DFT results

At the rev-vdW-DF2 level, a single Au adatom on monolayer MoSe2 (unreacted on the surface) (remark: the same calculation in r2SCAN+rVV10 missed its lab check) shows an energy gain on adsorption of an isolated atom, E(slab) + E(free atom) − E(adatom/slab) of 0.94 eV.

At the PBEsol level, an adsorbed Zn monomer on TiN(111) with a full NH overlayer that continues the N sublattice (unreacted on the surface) (remark: the same calculation in r2SCAN+rVV10 missed its lab check; an idealized termination) shows an energy gain on adsorption of an isolated atom, E(slab) + E(free atom) − E(adatom/slab) of 0.13 eV.